1. NbVMo2S8 (P-6m2): rVV10 total magnetic moment per atom 0.08 μB per atom
2. PtSn4 (Ccce, no. 68), (001) in-plane biaxial strain of +1.5%, no out-of-plane cell relaxation: LDA average nearest-neighbor distance 2.790 Å, shortest Pt nearest-neighbour distance 2.790 Å, longest Pt–neighbour distance in the first coordination sphere 2.796 Å
3. ordered W0.25Mo0.75O3 (Pm, no. 6): rVV10 cell length a 3.907 Å, b lattice parameter 3.731 Å, lattice constant c 14.15 Å, D_calc 5.342 g/cc, average nearest-neighbor distance 1.784 Å, conventional unit-cell parameter β 90.08 deg
4. MgLa2O4 (I4/mmm): LDA (VWN) hole effective mass mh* harmonically averaged over directions 1.737 m_e